First-principles data

SnMnO3 in R-3 (on the lattice of MgSnO3) was studied in PBEsol, where its magnetic moment per atom equals 1.00 μB per atom. Within PBEsol, NiCo4Sc5 in P4/mmm (+0.8% uniaxial strain along [100]) is found to have a magnetic moment per atom of 0.07 μB per atom. Co4Hf3V in Im-3m was studied in HSE06, where its magnetic moment per atom equals 0.67 μB per atom. Within HSE06, InAu2Ti3 in P4/mmm is found to have a magnetic moment per atom of 0.49 μB per atom. MoCuO4-III (-3% biaxial strain in the (010) plane) was studied in r2SCAN (remark: not the ground state; doubtful: two programs disagree under PBEsol), where its magnetic moment per atom equals 0.17 μB per atom. DyCa2O3 in P-3m1 was studied in PBEsol+SOC, where its magnetic moment per atom equals 0.74 μB per atom. Li3UO4 in I4/mmm (+2% uniaxial strain along [100]) was studied in r2SCAN, where its magnetic moment per atom equals 0.12 μB per atom. Ni5Pt in Cmmm (on the lattice of CoNi5) was studied in HSEsol, where its magnetic moment per atom equals 0.80 μB per atom.